Relaxed structures from a DFT study of a free-standing 1.16 nm diameter [2-1-10] nanowire of Cu2Al3 (P-3m1); 30 atoms per repeat

They can include metastable forms, forms that only their symmetry keeps from distorting, and reference structures, such as a clean host or a free molecule. Many lattices were held, and may come from another functional.

A wire (18 Al and 12 Cu atoms), relaxed in PBEsol:
30
Lattice="4.0963 0 0 0 22.2 0 0 -11.1 19.2258" pbc="T F F"
Al 0 6.925 4.392
Al 2.048 5.374 5.495
Al 0 9.24 5.566
Al 0 1.88 5.873
Cu 2.048 3.108 6.465
Cu 0 6.529 6.813
Cu 2.048 10.051 6.76
Al 2.048 7.76 7.083
Al 0 4.164 7.418
Al 2.048 0.763 7.474
Cu 2.048 5.47 8.136
Cu 0 9.054 8.079
Cu 0 1.783 8.393
Al 2.048 3.046 9.147
Al 0 6.713 9.213
Al 2.048 9.868 9.208
Al 2.048 5.477 10.624
Al 0 9.032 10.679
Al 0 1.917 10.805
Cu 2.048 3.206 11.573
Cu 0 6.569 11.626
Cu 2.048 9.83 11.697
Al 2.048 0.825 12.55
Al 0 4.223 12.58
Al 2.048 7.778 12.876
Cu 0 8.964 13.06
Cu 2.048 5.408 13.191
Cu 0 1.879 13.289
Al 2.048 3.059 14.145
Al 0 6.604 14.175

A wire (18 Al and 12 Cu atoms, spin-polarized), relaxed in r2SCAN:
30
Lattice="4.0963 0 0 0 22.2 0 0 -11.1 19.2258" pbc="T F F"
Al 0 6.915 4.403
Al 2.048 5.379 5.514
Al 0 9.232 5.551
Al 0 1.83 5.877
Cu 2.048 3.102 6.487
Cu 2.048 10.057 6.744
Cu 0 6.538 6.805
Al 2.048 7.766 7.079
Al 0 4.175 7.369
Al 2.048 0.798 7.47
Cu 0 9.04 8.074
Cu 2.048 5.473 8.151
Cu 0 1.819 8.382
Al 2.048 3.063 9.156
Al 0 6.697 9.212
Al 2.048 9.882 9.205
Al 2.048 5.471 10.636
Al 0 9.037 10.666
Al 0 1.946 10.804
Cu 2.048 3.209 11.579
Cu 0 6.568 11.619
Cu 2.048 9.808 11.683
Al 2.048 0.824 12.574
Al 0 4.225 12.605
Al 2.048 7.78 12.929
Cu 0 8.944 13.047
Cu 2.048 5.405 13.21
Cu 0 1.865 13.275
Al 2.048 3.041 14.13
Al 0 6.611 14.154
